## Si52N56H16 model of Si-rich a-SiN:H with 13% hydrogen content, one triplet O2 molecule, static, min.-energy site, 1 cell, d(center–nearest atom) = 2.04 Å in pristine glass, min. contact d(O···H) = 2.13 Å
r2SCAN+rVV10 results
remark: the glass is a bond-switching model; the search can miss sites where the gas takes an electron or reacts
largest harmonic wavenumber of the guest species with the host immobilized: 1570 1/cm
harmonic wavenumber ν̃ of the 2nd highest guest mode in a rigid glass matrix: 200 1/cm
3rd highest harmonic vibrational wavenumber of the guest in the rigid glass: 160 1/cm
rigid-host harmonic frequency ω of guest mode 4 (in descending order of frequency): 120 1/cm
rigid-host harmonic frequency ω of guest mode 5 (in descending order of frequency): 100 1/cm
rigid-host harmonic frequency ω of guest mode 6 (in descending order of frequency): 70 1/cm

## zinc-blende ZnS (F-43m), interstitial W, in the growth that favours it most, with chemical potentials relative to the elements of 0 eV for W
r2SCAN with HSE06 band edges results
remark: a lower state may be missing; not checked against measurements
E_form at the VBM (q = +2): 2.38 eV
E_form at the VBM (q = +1): 4.17 eV
E_form at the VBM (q = 0): 6.79 eV
E_form at the VBM (q = -1): 9.91 eV
E_form at the VBM (q = -2): 13.67 eV
formation energy ΔEf with the Fermi level at the center of the bandgap: 5.76 eV

## substitutional Re on the Ta site in amorphous Cu50Ta50, sample mean, one value per site
RPBE on r2SCAN geometries results
remark: the same calculation in r2SCAN missed its lab check; a learned potential made the glass; only 1 site gave a value; sites were chosen for an easy hop of the host's atom
ΔEa vs Ta self-diffusion, vacancy hop (barrier difference − binding): 1.40 eV

## the second intermediate in the aqueous cleavage of the Si-Si bond of SiH3-SiH3 (a cluster model of silicon) by F⁻, 6 further explicit waters, etchant at 1 mol/L, associative path; at this point: with the bond broken and a new group on the center
B3LYP-D4/C-PCM results
silicon–silicon separation along the bond to the leaving group: 3.540 Å
Si–F bond distance (new bond): 1.660 Å
∠(new bond, bond to LG): 164 degrees

## the reaction N2H4* → NH2NH* + H* on Ir(211) precovered with 12.8 F per nm², 1.09 nm² cell
optB88-vdW//rev-vdW-DF2 results
remark: the same calculation in rev-vdW-DF2 missed its lab check on clean surfaces' barriers
transition-state energy relative to the separately adsorbed products: 0.80 eV
change in apparent activation energy relative to the clean surface, both measured from the gas phase: -0.47 eV

## short-circuited CoSi2(111)/wz-Al0.86B0.14N(0001)/CoSi2(111) heterostructure with each electrode terminated by its Si plane, 8 cation planes, ordered alloy with zigzag chains of the minority cation, fluorite-type CoSi2 strained to the film, abrupt single-domain model
LDA on r2SCAN+rVV10 geometries results
remark: the same calculation in r2SCAN+rVV10 missed its lab check; the electrode is strained by up to 7.1%; an electrode reconstructed; includes any change in the interface's bonding
ΔφBn on switching P from pointing toward the electrode to pointing away from it: -0.22 eV

## surface-hydroxylated m-ZrO2(-111) (4.5 OH_br/nm²), C atom (bonded to H and 2 N) of intact adsorbed imidazole, adsorbed at an areal density of 0.75/nm²
r2SCAN ΔSCF on r2SCAN+rVV10 geometries results
remark: its lab check passed, but had no case like this
binding energy Eb of the carbon 1s level with respect to the vacuum level of the surface without adsorbates (calibrated to one measured line): 291.54 eV

## In2SSe bilayer of GaSe-type layers in AbbA CbbC stacking, the lower layer Se-In-In-S and the upper S-In-In-Se from the bottom, bottom-up stacking notation, uppercase anions
HSE06-D3(BJ) on r2SCAN+rVV10 geometries results
remark: not checked against measurements; sensitive to the layer spacing, which this method didn't relax
E − E(AbbA BaaB): -1.38 meV per unit cell

## gaseous SnMe3(OSiH3), name: trimethyl(siloxo)tin
binary-encounter-Bethe (BEB) theory on G0W0 levels//ωB97X-D3(BJ) results
remark: this method missed its lab check
maximum total electron ionization cross section σ_max: 19.5 Å²

## amorphous HfO2 surface with OH at an areal density of 6.7 nm⁻², surface Hf atom (bonded to 6 O, and to I of the adsorbate; 3.1 Å below the adsorbate-free surface's top heavy atom) beside intact adsorbed SiI4, adsorbed at an areal density of 0.84/nm²
r2SCAN ΔSCF on r2SCAN+rVV10 geometries results
remark: its lab check passed, but had no case like this; one small patch, and a learned potential made the glass; at best metastable, as a reacted form is lower; less sure for a transition metal in a compound
EB(Hf 4f7/2) − EB(substrate Hf 4f7/2): 0.40 eV
Hf 4f7/2 BE shift from the substrate line (initial-state part only): 0.49 eV
screening component of the substrate-referenced hafnium 4f7/2 binding-energy shift: -0.09 eV

## Ge_2O≡Ge• dangling bond with added SH, near the HfO2/Ge(001) interface, distance from interface 2 0.3 Å, within Ge, underside (001) face adjoining HfO2
HSE results
remark: one site in one model
net spin moment of the cell at charge 0: 0.00 μB

## surface reaction Rh(cyclo[C(CH2)CHCHCHCH])_ads → Rh_ads + cyclo[C(CH2)CHCHCHCH]_ads on Rh(100)
RPBE//rev-vdW-DF2 results
remark: this method puts whole depositions too far uphill; an adsorbate's ring lies on the surface, and has nearly left its metal
surface reaction energy ΔE, each adsorbate in its own cell: -0.09 eV

## β-Si3N4(10-10) with 4.5 NH2 and 4.5 NH per nm², band of the umbrella of CH3 bonded to N (6 modes per cell) at the reacting site after the step N-H* + Hf(NMe2)4 → N-Hf(NMe2)3* + HNMe2, 1.3 nm² cell
GGA-PBEsol results
remark: not checked against measurements; the product may have lower forms
integrated IR absorption intensity per cell, polarised along the surface normal: 1.7 km/mol

## 4H-SiC (P63mc), Mg on Si's site next to interstitial O, 4H polytype, charge -1, spin 1/2, on the quasi-cubic site of Si, about Cs symmetry, nucleus: O with 1 C at 1.35 Å, 1 Si at 1.63 Å and 1 Mg at 1.94 Å, part of the defect, 1.35 Å from the atom with the most spin
HSE results
Np↑ − Np↓ in the atom's PAW sphere: 0.064 electrons

## Zn2SnO4 (P4122) with Mo on 12.5% of the Sn sites (1.5×10²¹ cm⁻³), periodic array of neutral dopants, at the undoped r2SCAN lattice, no spin-orbit coupling
HSE06 on r2SCAN geometries results
remark: not checked against measurements
average energy of the spin-minority Mo d-derived level within the conduction band, referenced to the valence-band maximum: 5.31 eV
onset of the minority-spin Mo d-derived conduction-band states above the VBM: 4.86 eV
upper edge of the minority-spin molybdenum d level in the conduction band above the valence-band maximum: 5.76 eV
occupancy of the minority-spin Mo d level in the conduction band: 0.0 %
Mo character of the minority-spin Mo d resonance in the conduction band: 67 %

## third transition state in the aqueous cleavage of the Si-H bond of Si(OSiH3)(SiH3)2-H (a cluster model of silicon's native oxide) by OH⁻ with N(CH3)4⁺, 3 further explicit waters, etchant at 1 mol/L, its parts already together, associative path; at this point: H transfer
B3LYP-D4/C-PCM results
length of the Si–H bond to the leaving group: 3.444 Å
magnitude of the imaginary frequency ν‡: 423 1/cm

## F-43m InP host with tin incorporated at 1.56% of the phosphorus lattice positions (3.1×10²⁰ cm⁻³), non-SOC calculation, ordered array of charge-neutral dopants, undoped r2SCAN+rVV10 cell parameters
TASK on r2SCAN geometries results
remark: not checked against measurements; its carriers are neither clearly free nor bound; the valence band edge is ill-defined
doping-induced shift of the lowest level of the split valence band edge (majority spin): -0.186 eV
spectral weight, lowest split VBM level (majority spin): 45 %
energy shift on doping of the second-lowest component of the split valence band maximum in the majority-spin channel: 0.234 eV
majority-spin spectral weight of the second-lowest VBM sublevel: 54 %

## diamond cubic Si (Fd-3m), Te on Si's site next to interstitial F, charge 0, spin 1/2, about C3v symmetry
r2SCAN on HSE06 geometries results
remark: the cell is far too small for this state; sensitive to the k-mesh
total spin-up minus spin-down population of the F atoms: 0.00 electrons
total spin-up minus spin-down population of the Si atoms: 0.97 electrons
total spin-up minus spin-down population of the Te atoms: 0.03 electrons

## α-cristobalite SiO2(101) surface with 4.9 single silanol groups/nm², reaction O-Y(C5H5)2* + H2O → O-Y(C5H5)(OH)* + CpH (co-reactant's ligand exchange; following O-H* + YCp3 → O-Y(C5H5)2* + CpH; the grafted Y is bonded to one O and one OH of the surface), cell area 1.63 nm²
RPBE//r2SCAN+rVV10 results
remark: not checked against measurements
reaction energy with reactants and products at infinite separation: 0.18 eV
ΔE_rxn (separated reactants → separated products, best site found): -0.84 eV
E(adsorbed products before desorption) − E(separated reactants): -0.08 eV
energy cost of releasing the product molecule from the surface into the gas phase: 0.26 eV

## subsurface interstitial S under the Si-terminated C49-TiSi2(021) surface, axes a < c < b, 1.2 S atoms/nm², most stable site up to 2.37 Å deep
rev-vdW-DF2 results
remark: the real surface would probably be partly covered by its own adatoms; a host atom moved far off its site; metastable, as a structure with a displaced host atom lies over 1 eV lower
Δz of S from the topmost clean-surface atoms (positive outward): -2.66 Å
minimum S–Si interatomic distance: 2.23 Å
minimum S–Ti interatomic distance: 2.31 Å
QTAIM charge of S: -1.28 e

## Si3Ge (P-4m2) with Sb on 1.04% of the Si sites (3.8×10²⁰ cm⁻³), ordered alloy, periodic array of neutral dopants, site beside 2 Si and 2 Ge, at the undoped r2SCAN lattice, site symmetry mm2, no spin-orbit coupling
LAK on r2SCAN geometries results
remark: not checked against measurements; another form is close in energy, and other methods may prefer it
EF relative to the CB edge (undoped host, rigid bands, equal number of added electrons): 0.268 eV
rigid-band DOS at EF of the host at the same n-type carrier concentration: 3.2e+21 per eV per cm³

## clean Cu(111) surface, O atom (bonded to H and P; one of 2 alike) of intact adsorbed BuPO3H2, adsorbed at an areal density of 0.67/nm²
r2SCAN ΔSCF on r2SCAN+rVV10 geometries results
remark: its lab check passed, but had no case like this
O 1s BE (vs. EF, one-point calibration to experiment): 533.04 eV

## amorphous indium-gallium oxide (1:1 In:Ga), O atom (bonded to 2 In and 2 Ga; 3.55 Å from the defect) at an O vacancy holding two H (charge 0; as two H on metals; the missing O was bonded to 2 In and 2 Ga; nearest metals Ga at 2.2 Å, Ga at 2.2 Å, In at 2.3 Å, In at 2.8 Å and In at 3.4 Å)
LAK on r2SCAN geometries results
remark: such values missed their lab check; a learned potential made the glass
¹⁷O quadrupolar coupling constant C_Q: -3.15 MHz

## MoOCl4* → MoCl4* + O* on the Mo/Si-terminated (110) surface of tetragonal MoSi2
optB88-vdW//rev-vdW-DF2 results
remark: this method puts whole depositions too far uphill
surface reaction energy ΔE, each adsorbate in its own cell: -0.80 eV